Calculations on a Si atom (bonded to 3 O at 1.64 to 1.66 Å and 1 Si at 2.32 Å; 1.4 Å from the defect's centre; 4.1 Å into the amorphous SiO2 from the interface) at an O vacancy (charge 0; 5.3 Å into the amorphous SiO2 from the interface) in a stack of SiO2 on Si(001) with HSE06 ΔSCF (remark: atoms' shifts narrowly missed their lab check; one small model of the interface; the frozen core made Si's shifts 12% too large in test molecules; includes this model's interface dipole) yield a BE(Si 2p) − mean BE(Si 2p inside defect-free Si) of 3.32 eV.
With HSE06 ΔSCF on r²SCAN geometries, we obtain for Zr on a lattice site in Si (silicon) (charge 0, atom: Si with 4 Si at 2.36 to 2.38 Å, 3.7 Å from the defect) (remark: such values missed their lab check; one k-point can split like atoms by about 0.3 eV; the frozen core may make Si's shifts 10 to 20% too large) an E_B(Si 2p) − E_B(Si 2p, perfect crystal) of 0.17 eV.